We ran PET-MAD-S 1.6+D3(BJ) (machine-learned potential) on GaAl2BN4 in I-42m (+0.8% biaxial strain in the (100) plane) and found that its ΔE vs. the undeformed cell is 1.469 meV per atom and its mean in-plane stress σ∥ (positive = tensile) is 3.011 GPa.
We ran PET-OMat-S (machine-learned potential) on marcasite-type ruthenium diarsenide in Pnnm, #58 ((100) plane strained biaxially by -1.5%) and found that its ΔE vs. the undeformed cell is 5.029 meV per atom and its mean in-plane stress σ∥ (positive = tensile) is -3.095 GPa.